Cd₃Sn₂Se₃TeS (space group Cm, monoclinic), constrained to the Cd₃Zn₂Se₃TeS lattice by DFT-PBEsol (remark: doubtful: a control may not isolate what it is meant to, or may not be quite as described) => computed minimum vertical band gap 0.883 eV
AgPt₂CoAl₄ (space group Cmmm, orthorhombic) by DFT-PBEsol => cell volume per atom 14 Å3/atom
BaSrBi₄O₁₂ (space group C2/m, monoclinic), (001) in-plane biaxial strain of +0.8% by DFT-PBEsol => cell volume per atom 17 Å3/atom
Fe₂AsI (space group R3m, rhombohedral), under an applied pressure of 6 GPa by hybrid DFT (HSE06) (remark: doubtful) => net magnetic moment μ 0.5 μ_B/atom
CdSnO₂ (space group Pmn2₁, orthorhombic) by DFT (r2SCAN) => cell volume per atom 16 Å3/atom
WNi8 (space group I4/mmm), -2.4% uniaxial strain along [100] by DFT (r2SCAN) => cell volume per atom 11 Å3/atom
SrPd5 (space group F-43m) by mBEEF (remark: doubtful: it includes the strain energy of another functional's geometry) => ΔHf -0.3 eV/atom
Co₉B₂Ge₄ (space group I4̄2m, tetragonal) by DFT (r2SCAN) => cell volume per atom 11 Å3/atom
fcc Ar (space group Fm-3m) by HSE06+D3 => me* 0.61 mₑ; vs experiment: electron mass 0.45 m_e (solid, from Wannier series of CH3I impurity, impurity exciton spectra)
In₂Al₂SeS₃ (space group Cm, monoclinic), Cm site ordering, fraction of unlike pairs = 60% by MACE-MPA-0 (machine-learned potential) => E_rel (reference: Cm ordering, 40% unlike pairs) 0.512 meV/atom
Ti₂Ni₄ZnAl (space group P3̄m1, trigonal), under uniaxial strain of -1.2% in the [11̄00] direction by PET-OMat-S (machine-learned potential) => E_strained − E_unstrained 0.982 meV/atom, axial stress under uniaxial loading (tensile positive) -2.010 GPa
Au₂InSb (space group P2₁/m, monoclinic), P21/m site ordering, fraction of unlike pairs = 40% by DFT-PBEsol => cell volume per atom 21 Å3/atom
RhAuCu₄ (space group Pmmm, orthorhombic) by DFT-PBEsol => cell volume per atom 13 Å3/atom
Mg₄AuCu₂Ga (space group R3̄m, rhombohedral) by DFT-PBEsol (remark: without LO-TO splitting) => top zone-centre optical mode 267 cm-1
gamma′-tetracobalt nitride by vdW-DF2 => cell volume per atom 11 Å3/atom
Cd3PCl3 (space group Pm) by PBEsol+D3(BJ) => directional harmonic mean hole mass ⟨1/mh*⟩⁻¹ 0.335 mₑ
CdHgZn2Te4 (space group Pm) by DFT-PBEsol => cell volume per atom 31 Å3/atom
MgGeP₂ (magnesium germanium phosphide) (space group Fdd2, orthorhombic) by r2SCAN0 => computed energy gap 2.9 eV; vs experiment: MgGeP2 (sphalerite, F-43m): band gap 2.0 eV
InBiSe₂ (space group R3m, rhombohedral), R3m site ordering, fraction of unlike pairs = 55% by hybrid DFT (HSE06) (remark: doubtful: it includes the strain energy of another functional's geometry) => ΔHf -0.3 eV/atom
SrYAuS₃ (space group C2/m, monoclinic) by DFT-PBEsol => θD from the mean sound velocity 279.2 K
Ba₂Ag₄CuGe₃ (space group P4̄m2, tetragonal), (001) in-plane biaxial strain of +1% by DFT-PBEsol => reflectance (589 nm) 56.20 %, refractive index at 589 nm 2.128, k at 589 nm 3.107, refractive index at 193 nm 1.125, k at 193 nm 1.792
LaPd₅ (space group F4̄3m, cubic), constrained to the LaCu₅ lattice by DFT (r2SCAN) => Voigt-Reuss-Hill Poisson ratio ν_VRH 0.381, longitudinal sound velocity vl (polycrystalline) 5.665 km s⁻¹, transverse elastic wave velocity in the polycrystal 2.485 km s⁻¹, θD from the mean sound velocity 337.4 K
PdTa₂O₆ (space group P4₂/mnm, tetragonal) by DFT-PBEsol => ΔHf -2.2 eV/atom
FeBiTe (space group P2₁/c, monoclinic) by DFT (r2SCAN) => directional harmonic mean hole mass ⟨1/mh*⟩⁻¹ 0.501 mₑ
Mo₂RuTe₄ (space group P1̄, triclinic) by hybrid DFT (HSE06) => computed minimum vertical band gap 0.472 eV
La₂NiSb (space group Pnma, orthorhombic), under uniaxial strain of +1% in the [001] direction by hybrid DFT (HSE06) => cell volume per atom 28 Å3/atom
Na₂IrF₆ (sodium hexafluoroiridate(IV)) (space group P3̄1m, trigonal), under an applied pressure of 5 GPa by DFT (r2SCAN) => net magnetic moment μ 0.1 μ_B/atom
ZnPb₃O₄ (space group Amm2, orthorhombic) by vdW-DF3-opt2 => me* 0.53 mₑ
Al4SeS3 (space group Cm) by HSE06+D3(BJ) => computed minimum vertical band gap 2.026 eV
W₅MoN₆ (space group P3m1, trigonal) by HISS+SOC => cell volume per atom 11 Å3/atom
RbY₂TlSe₄ (space group P6̄m2, hexagonal) by HSE12s => computed minimum vertical band gap 3.341 eV, directional harmonic mean hole mass ⟨1/mh*⟩⁻¹ 0.734 mₑ
1T-HfTe2 (space group P-3m1), +1.6% uniaxial strain along [11-20] by OFR2 => DOS within ~0.2 eV of EF 0.186 states/eV per atom, mean magnitude of the group velocity on the Fermi surface 3.461 10⁵ m/s